PBE gives CdPdO2 [Pmna, orthorhombic] a ΔHf of -0.70 eV/atom.
PET-OMAD-S (machine-learned potential) predicts that CsRbSnI6 [F-43m, cubic] has a ΔHf of -1.05 eV/atom.
MACE-MPA-0 (machine-learned potential) predicts that Fe3CoNi2Sn6 [Cmmm] has a ΔHf of -0.09 eV/atom.
PBEsol gives Ta2Nb4CN2 [C2] (remark: doubtful: it includes the strain energy of another functional's geometry) a ΔHf of -1.02 eV/atom.
optB86b-vdW predicts that B2TaNbO8 [I-4m2, tetragonal] (remark: doubtful: it includes the strain energy of another functional's geometry) has a ΔHf of -2.87 eV/atom.
PBEsol gives Ba2TiSnO6 [P4/mmm] a ΔHf of -2.76 eV/atom.
PBE predicts that Al5P2As3 [R3m, rhombohedral] has a ΔHf of -0.54 eV/atom.
SevenNet-l3i5 (machine-learned potential) predicts that Ge9Sn2C [Cm, monoclinic] has a ΔHf of 0.20 eV/atom.
LDA gives In2Ga4N3As3 [Cm] (remark: doubtful: it includes the strain energy of another functional's geometry) a ΔHf of -0.09 eV/atom.
PET-OMat-S (machine-learned potential) gives Li2Sb2Se3S [P1, triclinic] a ΔHf of -0.64 eV/atom.
PBE gives FeSi-type CoGe a ΔHf of -0.20 eV/atom.
PET-OMAD-S (machine-learned potential) predicts that ZrTiAs2Br2 [P2/m, monoclinic] (remark: doubtful: it includes the strain energy of another functional's geometry) has a ΔHf of -0.84 eV/atom.
PET-MAD-S 1.6 (machine-learned potential) predicts that Ca3NAs [Pnma] has a ΔHf of -1.30 eV/atom.
PBE predicts that Si3Ge3N8 [C2, monoclinic] (remark: doubtful) has a ΔHf of -0.49 eV/atom.
PBEsol predicts that CsBiRe2O8 [P-3m1, trigonal] has a ΔHf of -1.48 eV/atom.
rev-vdW-DF2 gives a sheet of Sn2ReWS8 a ΔHf of -0.29 eV/atom.
PBEsol gives MgAg [R-3m, rhombohedral] a ΔHf of -0.12 eV/atom. As measured, MgAg (Pm-3m) has a formation enthalpy of -37 kJ/mol.
SevenNet-l3i5 (machine-learned potential) predicts that B4PN3 [P-43m] has a ΔHf of -0.62 eV/atom.
PET-MAD-S 1.6 (machine-learned potential) predicts that WN [P6_3/mmc, hexagonal] has a ΔHf of -0.28 eV/atom. In the lab, WN (δ, WC-type, P-6m2) shows a formation enthalpy of -24.5 kJ/mol (298 K).
PBE+D3(BJ) gives Sn3SiC4 [P-43m] (remark: doubtful: it includes the strain energy of another functional's geometry) a ΔHf of 0.53 eV/atom.
SevenNet-0 (machine-learned potential) predicts that Ga2PSb [P3m1, trigonal] has a ΔHf of -0.22 eV/atom.
SevenNet-0 (machine-learned potential) gives Ta4Co2N [Fd-3m, cubic] a ΔHf of -0.59 eV/atom.
r2SCAN gives tetragonal TlInTe2 a ΔHf of -0.49 eV/atom.
PET-MAD-S 1.6 (machine-learned potential) predicts that Sn2PbSi [P2_1/m, monoclinic] has a ΔHf of 0.19 eV/atom.
PBEsol predicts that In2Al8P5Sb4As [Cm] has a ΔHf of -0.28 eV/atom.
PBE predicts that SnC3Si12 [P3m1, trigonal] has a ΔHf of 0.30 eV/atom.
PET-MAD-S 1.6 (machine-learned potential) gives Pd2GeSi [Pmc2_1, orthorhombic] a ΔHf of -0.45 eV/atom.
r²SCAN+D3(BJ) predicts that a freestanding sheet of Sn5ZnO6 [Pm, monoclinic] (number of layers: 1) has a ΔHf of -1.29 eV/atom.
PBEsol predicts that HfIn2N3 [Immm] (remark: doubtful) has a ΔHf of -0.38 eV/atom.
PBEsol predicts that Ni2CuIn [P-6m2, hexagonal] has a ΔHf of 0.11 eV/atom.
PBEsol+D3(BJ) predicts that Cs4Au7Sn2 [R-3m] (remark: doubtful: it includes the strain energy of another functional's geometry) has a ΔHf of -0.26 eV/atom.
SCAN predicts that K4Bi2O5 [Amm2, orthorhombic] (remark: doubtful: it includes the strain energy of another functional's geometry) has a ΔHf of -1.37 eV/atom.